First-principles data

At the LAK on r2SCAN geometries level, an In atom (bonded to 5 O; 2.48 Å from the defect) at interstitial H (charge -1; as a hydroxyl; nearest metals In at 2.5 Å, In at 2.5 Å, In at 2.6 Å, Zn at 2.9 Å and Ga at 3.1 Å) in am-InGaZnO4 (remark: such values missed their lab check, which had only other elements; a learned potential made the glass; metals trap two of the electrons, and in HSE06 such forms are almost never as stable as charge +1; includes a lasting rearrangement of the glass; the sign means little, as η is near 1) shows a QCC C_Q for In-115 of 301 MHz.